Crystal & Space group & System & Theory & Remark & Result \\
\hline
tungsten mononitride & Pm-3m & tungsten-site cadmium & optB86b-vdW on r2SCAN geometries & not checked against measurements & dissolution energy of Cd with elemental bulk Cd and W as reference states 4.27 eV \\
otherwise clean silicon (001)-(2×1) surface whose top atomic layer is germanium & - & reaction Si2H5* → SiH2* + SiH3* (decomposition of an adsorbed fragment; the group's SiH3 moves to a surface Ge atom that is three or more bonds from its site, and its Si atom bonds to a surface Ge atom that is two bonds from its site) at the two atoms of one dimer (Ge-Si2H5 and Ge-H), 2.36 nm² supercell & HSE06-D3(BJ)//r2SCAN+rVV10 & not checked against measurements; a state with two lone dangling bonds may have a lower, spin-polarized form; the reference surface relaxed to a lower form & reaction energy (ΔE$_{rxn}$) 0.30 eV \\
sulfur substituting for cobalt at the coincidence interface of B20-structure CoSi(001) with body-centered cubic tantalum (110) & - & most stable solute site, one solute atom every 1.15 nm², 6:15 match of surface cells, rotated 1°, Ta strained 2.7% and -3.2% in-plane & r2SCAN & an idealized interface, with no sites tried inside the Ta; r2SCAN probably overstates its magnetism; a lower, rearranged form isn't counted; the host has moments that may be an artifact; the interface was relaxed in a higher electronic state & nearest Co neighbor distance of the S solute 2.17 angstrom; nearest Ta neighbor distance of the S solute 2.36 angstrom; nearest Si neighbor distance of the S solute 2.54 angstrom; Bader charge of the S solute -1.27 e; Voronoi polyhedral volume of the S solute atom 13.8 Å^3 \\
boron nitride & F-43m & boron-site beryllium next to boron-site beryllium, charge -1, spin 1/2, about C2v symmetry, nucleus: B with 4 N at 1.53 to 1.57 Å, 2.95 Å from the atom with the most spin, mean of 4 alike & DD-PBE0 on HSE06 geometries & - & a$_{iso}$(¹¹B) -5.29 MHz; b(¹¹B) (A∥ = a + 2b) 0.57 MHz; C$_{Q}$(¹¹B) -0.44 MHz; ∫(ρ↑ − ρ↓) dV over the atom's Voronoi cell -0.003 electrons \\
wurtzite GaN & P63mc & Al on Ga's site next to Ca on Ga's site, charge +1, spin 1, about C1 symmetry, nucleus: Ca with 4 N at 2.19 to 2.27 Å, part of the defect, 2.27 Å from the atom with the most spin & PBEsol on HSE06 geometries & - & ∫(ρ↑ − ρ↓) dV over the atom's Voronoi cell 0.055 electrons \\
hafnium orthosilicate & I4$_{1}$/amd & silicon-on-hafnium antisite next to silicon-site boron, charge 0, spin 1/2, about C1 symmetry, nucleus: B with 3 O at 1.38 to 1.39 Å, part of the defect, 3.07 Å from the atom with the most spin & r2SCAN on HSE06 geometries & a lower, rearranged state exists; in a test radical the isotropic part was over 25% off the all-electron value & a$_{iso}$(¹¹B) -0.11 MHz; b(¹¹B) (A∥ = a + 2b) 0.66 MHz \\
F-terminated Si(100)-(2×1), one F per dimer atom & - & etch step (*Si)SiF3 + Br(g) → *Si• + SiBrF3(g) (Br• breaking the last Si-Si back bond; once the site has reacted with 2 F2), 1.18 nm² supercell & RPBE//r2SCAN+rVV10 & r2SCAN+rVV10 missed its lab check on barriers; a barrierless path may exist; semilocal DFT tends to lower or remove radicals' barriers & activation barrier relative to the adsorbed state 0.35 eV \\
amorphous In-Ga oxide (In:Ga = 3:1) & - & In atom (bonded to 6 O; to 5 O without the defect; 3.62 Å from the defect) at an O vacancy with one H 3.2 Å away (charge -1; as H on metal; the missing O was bonded to 4 In; the metals nearest to the vacant site are In at 1.8 Å, In at 1.8 Å, In at 2.4 Å, In at 3.8 Å and In at 3.8 Å) & HSE06 on r2SCAN geometries & such values missed their lab check, which had only other elements; a learned potential made the glass; metals trap two of the electrons, and in HSE06 such forms are almost never as stable as charge +1 & ¹¹⁵In NMR quadrupolar coupling parameter C_Q 126 MHz \\
transition state of the gas-phase ligand exchange BBr3 + Al(N(CH3)2)3 → BBr2N(CH3)2 + Al(N(CH3)2)2Br & - & singlet PES, step 2/2 & ωB97X-D3(BJ) & - & B-Br internuclear distance for the bond broken in going from reactants to products 2.51 angstrom; Mayer bond order of the B–Br bond broken in the reaction 0.40; Al-N internuclear distance for the bond broken in going from reactants to products 2.05 angstrom; Mayer bond order of the Al–N bond broken in the reaction 0.52; B–N separation for the bond created by the reaction 1.51 angstrom; MBO(B–N) for the bond formed during the reaction 1.04 \\
hafnium disilicide & Cmcm & free-standing [100] nanowire (d = 0.92 nm), 15 atoms per unit cell, composition Hf$_{5}$Si$_{10}$ & r2SCAN & partly reconstructed from the ideal cut; magnetic here, unlike the bulk, perhaps spuriously; its moments gain little, and may vanish with more k-points & DOS at E$_{F}$ 0.328 states/(eV atom) \\
near-interface V_O, SiO$_{2}$ on the polar faces of Al$_{0.25}$Ga$_{0.75}$N & - & 1.0 Å inside a-SiO$_{2}$, from interface 1, the metal face (0001) of Al$_{0.25}$Ga$_{0.75}$N against SiO$_{2}$, site with 1 Al + 1 Si neighbours & r2SCAN & one site in one model; shallow levels aren't counted; includes a wider rearrangement of the stack & most stable defect charge state with the Fermi energy at the valence-band maximum of Al$_{0.25}$Ga$_{0.75}$N 2 e; thermodynamically stable charge state at E$_{F}$ = E$_{CBM}$ in Al$_{0.25}$Ga$_{0.75}$N 0.00 e \\
polar orthorhombic (Pca21) HfO2 with La on 6.25% of the cation sites and compensating vacancies on 1.56% of the O sites & - & (111) film at +3% biaxial strain, one quasi-random Hf30La2O63 cell & PBEsol & not checked against measurements & calculated bandgap (counting any defect levels) 3.6 eV \\
NH$_{2}$ on fluorinated α-Al$_{2}$O$_{3}$(0001) with a terminal F coverage of 5.1 nm⁻² and a bridging F coverage of 5.1 nm⁻² & - & not dissociated, surface concentration 0.73E14 cm-2 & r2SCAN+rVV10 & - & net QTAIM charge of the adsorbate 0.00 e; adsorption-induced change in vacuum level, ΔE$_{vac}$ -0.96 eV; size of the Hirshfeld-partitioned spin moment on the adsorbed species 0.87 μB \\
amorphous In-Ga-Zn-O (In:Ga:Zn = 2:3:1) & - & Ga atom (bonded to 5 O at 1.83 to 2.10 Å), melt-quench model no. 8, without defects & LAK on r2SCAN geometries & such values missed their lab check; a learned potential made the glass & ⁷¹Ga quadrupole coupling constant (C_Q) -25.7 MHz \\
amorphous In-Ga-Zn oxide (In:Ga:Zn = 2:1:3) & - & O atom (bonded to 3 In and 1 Zn; 3.77 Å from the defect) at an O vacancy holding one H (charge -1; as H on metal; the missing O was bonded to 2 In and 2 Zn; nearest metals Zn at 1.8 Å, Zn at 1.9 Å, In at 2.4 Å, In at 3.1 Å and Zn at 3.5 Å) & r2SCAN & not checked against measurements; a learned potential made the glass; the structure isn't a minimum in HSE06; it may ionize in a larger cell; metals trap two of the electrons, and in HSE06 such forms are almost never as stable as charge +1; without the cell's charged background, about 0.2 eV higher per unit of positive charge; with the core hole its sign may differ & initial-state oxygen 1s core-electron binding energy minus its mean value in the film without defects 0.08 eV; defect-induced initial-state shift in the O 1s binding energy of the same atom 0.13 eV \\
cubic zinc(II) sulfide & - & zinc-site chromium, total magnetic moment 3 μB for q = +1 and 4 μB for q = 0 & r2SCAN & - & configuration coordinate displacement ΔQ for the +1/0 transition 2.44 amu^½ Å; peak atomic displacement for the +1/0 charge-state pair 0.17 angstrom \\
a Si dangling bond (backed by one Ge, one O and one Si) near the interface of HfO2/SiO2 on Si0.75Ge0.25(001) strained to Si & - & 0.6 Å into the Si0.75Ge0.25 from interface 1, the upper (001) face of Si0.75Ge0.25 against SiO2, total charge 0, reaction: Si-H + H2S → Si-SH + H2 & RPBE & one path at one site in one model; an end point may not be fully relaxed; the products have a lower arrangement; not checked against measurements & reverse activation energy 2.16 eV \\
Zn-segregated Ru(0001)/wz-AlN(000-1) coincidence interface, N-terminated & - & substitutional at the Ru site under greatest compression, 0.76 nm² per solute, 4:3 supercell matching, rotation 30°, in-plane strain in AlN of 0.5% and 0.5% & r2SCAN & not checked against measurements; an idealized interface, with no sites tried inside the AlN & ΔE$_{seg}$ (bulk Ru substitutional reference, negative = exothermic segregation) 0.39 eV \\
amorphous Ga-Zn oxide (Ga:Zn = 1:1) & - & Zn atom (bonded to 4 O at 1.90 to 2.16 Å), defect-free, quenched sample 5 & r2SCAN with semicore states & such values missed their lab check; a learned potential made the glass & ⁶⁷Zn quadrupolar coupling constant C_Q 31.6 MHz \\
hafnium zirconate & Pc & hydrogen at an interstitial site next to zirconium-site yttrium, polar orthorhombic phase, Hf and Zr in alternate (001) planes, charge +1, spin 1/2, about C1 symmetry, nucleus: Hf with 7 O at 2.05 to 2.22 Å, 2.15 Å from the atom with the most spin & PBEsol on HSE06 geometries & a lower, rearranged state exists & ∫(ρ↑ − ρ↓) dV over the atom's Voronoi cell -0.012 electrons \\
CH$_{2}$CCH(CH$_{2}$)O/Rh(100) & - & - & rev-vdW-DF2 & - & net atoms-in-molecules (AIM) charge of the adsorbate -0.76 e; ΔΦ upon adsorption (1 adsorbate per 1.16 nm²) -0.54 eV; ω$_{max}$ of the adsorbate (harmonic) 3021 1/cm \\
TiN & Fm-3m & ordered alloy with Si on 1 of 8 N sites, neutral Ti8N7Si cell of symmetry Fm-3m, in tension along [100], other stresses relaxed & r2SCAN & - & dilatation at 15% applied strain in tension 10.1 %; dilatation at 17.5% applied strain in tension 11.8 %; dilatation at 20% applied strain in tension 13.5 % \\
wolfram & Pm-3n & A15 phase, pure shear stress on the (001) plane in the [010] direction & r2SCAN & - & length of the most stretched W–W bond at 17.5% shear strain 3.063 angstrom; length of the most stretched W–W bond at 21% shear strain 3.113 angstrom; length of the most stretched W–W bond at 24.5% shear strain 3.161 angstrom; length of the most stretched W–W bond at 28% shear strain 3.204 angstrom; length of the most stretched W–W bond at 31.5% shear strain 3.247 angstrom; length of the most stretched W–W bond at 35% shear strain 3.294 angstrom \\
gas-phase dissociative electron attachment e⁻ + CuF(hfac) → Cu(hfac)⁻ + F & - & hfac: hexafluoroacetylacetonato & PBE0-D3(BJ)//ωB97X-D3(BJ) & not checked against measurements & thermochemical threshold E$_{th}$(0 K) 2.17 eV \\